DFT results

r2SCAN+rVV10 run on Al-substituted polar orthorhombic ZrO2 with Al on 6.25% of cation sites and 1.56% of the O sites vacant to compensate it, fully relaxed (zero stress), one Zr30Al2O63 SQS realization, single ferroelectric domain, Voigt axes 1 ∥ long lattice vector and 3 ∥ P counted from fluorite (remark: not checked against measurements; functionals disagree widely) finished: piezoelectric tensor component e33 = -1.41 C/m²
GGA-PBEsol run on wurtzite AlN with Be on 8.33% of the cation sites and Ge on 8.33% of the cation sites, stress-free, one quasi-random Al40Be4Ge4N48 cell, single domain (remark: not checked against measurements) finished: piezoelectric tensor component e33 = 1.49 C/m², piezoelectric tensor component e31 = -0.59 C/m², piezoelectric tensor component e15 = -0.30 C/m², effective thin-film piezoelectric coefficient e31,f = -1.03 C/m²